Computed values

* La6CO5 in C2/m, neutral missing O atom (v_{O}) (site 3 of 3), pure-element reservoirs, 36-atom supercell: DFT-HSE06 (remark: doubtful: it includes the strain energy of another functional's geometry) E_f 6.35 eV
* Ba2Ru7O18 in P-1: DFT-PBEsol enthalpy of formation -1.41 eV/atom